formula, symmetry, case, method, remark, net p spin on the atom (in its PAW sphere) [electrons]
HfO₂, No. 29, "Ti_Hf-F_O pair, charge -1, spin 1, on the O site with 3 Hf at a mean 2.10 Å, about C1 symmetry, nucleus: O with 3 Hf at 2.10 to 2.16 Å and 1 Ti at 2.16 Å, 2.16 Å from the atom with the most spin", hybrid DFT (HSE06), the electron may be partly the host's own, 0.002